{"formula": "ordered Ga₀.₈₇₅Al₀.₁₂₅Te₀.₃₇₅Se₀.₆₂₅", "sg": "P3m1, No. 156", "case": "ε_biax = -0.75% in the (0001) plane", "xc": "MACE-MPA-0+D3(BJ) (machine-learned potential)", "E(ε) − E(0) [meV atom⁻¹]": 0.786, "direction-averaged in-plane stress σip (positive for tension) [GPa]": -0.643}
{"formula": "AlB₂ (aluminium diboride)", "sg": "P6/mmm, No. 191", "case": "+3% axial strain along [112̄0] at fixed cross-section", "xc": "SevenNet-0 (machine-learned potential)", "E(ε) − E(0) [meV atom⁻¹]": 9.546, "tension-positive uniaxial stress [GPa]": 11.97}
{"formula": "PdCo2Pt5Ni2", "sg": "P2/m", "case": "-1% uniaxial strain along [100]", "xc": "PET-OMat-S (machine-learned potential)", "E(ε) − E(0) [meV atom⁻¹]": 1.015, "tension-positive uniaxial stress [GPa]": -2.360}
{"formula": "caesium silver bismuth chloride double perovskite", "sg": "Fm3̄m, No. 225", "case": "ε_biax = -1.5% in the (001) plane", "xc": "vdW-DF-C09", "E(ε) − E(0) [meV atom⁻¹]": 3.007, "direction-averaged in-plane stress σip (positive for tension) [GPa]": -1.088}
{"formula": "BaCd2P2", "sg": "P-3m1", "case": "+3% biaxial strain in the (11-20) plane", "xc": "r2SCAN", "E(ε) − E(0) [meV atom⁻¹]": 15.80, "direction-averaged in-plane stress σip (positive for tension) [GPa]": 3.191}
{"formula": "titanium cobalt platinum silicide Ti₃CoPt₂Si₃", "sg": "P3m1, No. 156", "case": "ε_biax = +2% in the (0001) plane, all other strains zero", "xc": "PET-OMAD-S (machine-learned potential)", "E(ε) − E(0) [meV atom⁻¹]": 12.45, "direction-averaged in-plane stress σip (positive for tension) [GPa]": 6.054}
{"formula": "TlK₂PO₄", "sg": "Imm2, No. 44", "case": "ε_biax = +0.75% in the (001) plane", "xc": "PBEsol", "E(ε) − E(0) [meV atom⁻¹]": 0.241, "direction-averaged in-plane stress σip (positive for tension) [GPa]": 0.541}
{"formula": "Sn₃Ge₃Se₅Te", "sg": "P4mm, No. 99", "case": "ε_biax = +1.6% in the (001) plane", "xc": "PBEsol", "E(ε) − E(0) [meV atom⁻¹]": 5.715, "direction-averaged in-plane stress σip (positive for tension) [GPa]": 2.333}
{"formula": "Y-Sc-Au-Cd compound YScAu₂Cd₂", "sg": "P4/mmm, No. 123", "case": "ε_biax = +3% in the (110) plane", "xc": "SevenNet-0 (machine-learned potential)", "E(ε) − E(0) [meV atom⁻¹]": 13.12, "direction-averaged in-plane stress σip (positive for tension) [GPa]": 3.054}
{"formula": "In2AlP2As", "sg": "P3m1", "case": "-0.8% biaxial strain in the (0001) plane", "xc": "GFN1-xTB (tight binding)", "E(ε) − E(0) [meV atom⁻¹]": 1.104, "direction-averaged in-plane stress σip (positive for tension) [GPa]": -0.898}
{"formula": "Nb-Co-Ni-Cu compound Nb₄Co₃Ni₃Cu₂", "sg": "Pm, No. 6", "case": "ε_biax = +0.8% in the (001) plane", "xc": "PET-MAD-S 1.6 (machine-learned potential)", "E(ε) − E(0) [meV atom⁻¹]": 1.673, "direction-averaged in-plane stress σip (positive for tension) [GPa]": 2.658}
{"formula": "Hf-Fe-Pd compound HfFePd₆", "sg": "P4/mmm, No. 123", "case": "ε_biax = -0.8% in the (001) plane", "xc": "LDA", "E(ε) − E(0) [meV atom⁻¹]": 1.508, "direction-averaged in-plane stress σip (positive for tension) [GPa]": -2.203}
{"formula": "AlIn₅P₄Sb₂", "sg": "Cm, No. 8", "case": "-1% strain applied along the [010] axis", "xc": "optPBE-vdW", "E(ε) − E(0) [meV atom⁻¹]": 0.665, "tension-positive uniaxial stress [GPa]": -0.733}
{"formula": "RuCo5Cu2", "sg": "Immm", "case": "+3% shear strain between [001] and [100]", "xc": "MACE-MPA-0 (machine-learned potential)", "E(ε) − E(0) [meV atom⁻¹]": 4.045, "shearing stress [GPa]": 3.711}
{"formula": "Ag-Al compound AgAl₄", "sg": "R3̄m, No. 166", "case": "-2.4% strain applied along the [11̄00] axis", "xc": "EAM (force field)", "E(ε) − E(0) [meV atom⁻¹]": 2.763, "tension-positive uniaxial stress [GPa]": -2.285}
{"formula": "Ca-Zn-Ga compound Ca₃Zn₂Ga", "sg": "P3̄m1, No. 164", "case": "ε_biax = -0.5% in the (101̄0) plane", "xc": "MACE-MPA-0 (machine-learned potential)", "E(ε) − E(0) [meV atom⁻¹]": 0.281, "direction-averaged in-plane stress σip (positive for tension) [GPa]": -0.363}
{"formula": "Cu₂ZnSnS₄ (copper zinc tin sulphide)", "sg": "I4̄, No. 82", "case": "ε_biax = +2.4% in the (110) plane, all other strains zero", "xc": "r2SCAN", "E(ε) − E(0) [meV atom⁻¹]": 11.74, "direction-averaged in-plane stress σip (positive for tension) [GPa]": 3.878}
{"formula": "platinum nickel sulfide Pt₃NiS₈", "sg": "R3̄m, No. 166", "case": "ε_biax = +2.4% in the (101̄0) plane", "xc": "rev-vdW-DF2", "E(ε) − E(0) [meV atom⁻¹]": 6.113, "direction-averaged in-plane stress σip (positive for tension) [GPa]": 2.192}
{"formula": "Fe-Rh-Pt compound Fe₂Rh₅Pt", "sg": "I4/mmm, No. 139", "case": "ε_biax = -1.5% in the (001) plane", "xc": "PET-OMat-S (machine-learned potential)", "E(ε) − E(0) [meV atom⁻¹]": -1.303, "direction-averaged in-plane stress σip (positive for tension) [GPa]": -1.103}
{"formula": "Al₃Ga₃As₂Sb₄", "sg": "P3m1, No. 156", "case": "ε_biax = -0.8% in the (101̄0) plane", "xc": "PET-OMat-S+D3(BJ) (machine-learned potential)", "E(ε) − E(0) [meV atom⁻¹]": 1.214, "direction-averaged in-plane stress σip (positive for tension) [GPa]": -0.912}
{"formula": "Rh-Co-Pt-Al compound Rh₂CoPtAl₄", "sg": "R3̄m, No. 166", "case": "ε_biax = +2% in the (0001) plane, all other strains zero", "xc": "HSE06", "remark": "doubtful", "E(ε) − E(0) [meV atom⁻¹]": 14.36, "direction-averaged in-plane stress σip (positive for tension) [GPa]": 8.287}
{"formula": "CdPb₅Se₃Te₃", "sg": "P3m1, No. 156", "case": "ε_biax = -4.5% in the (112̄0) plane", "xc": "r2SCAN", "remark": "doubtful: two programs disagree under PBEsol", "E(ε) − E(0) [meV atom⁻¹]": 33.05}
{"formula": "magnesium cadmium zinc sulfide MgCd₃Zn₂S₆", "sg": "P3m1, No. 156", "case": "ε_biax = -3% in the (112̄0) plane, all other strains zero", "xc": "PBEsol", "remark": "doubtful: two programs disagree under PBEsol", "E(ε) − E(0) [meV atom⁻¹]": 21.07}
{"formula": "YSc4N5", "sg": "R-3m", "case": "+1% uniaxial strain along [1-100]", "xc": "r2SCAN", "E(ε) − E(0) [meV atom⁻¹]": 1.215, "tension-positive uniaxial stress [GPa]": 3.529}